trigonal Ru₃Co₂Ni (No. 156) by hybrid DFT (HSE06) => D(E) averaged from about 0.4 eV below to about 0.4 eV above EF 0.474 states/eV per atom, spin polarization near the Fermi level -8.28 %, maximum local spin moment 2.204 μ_B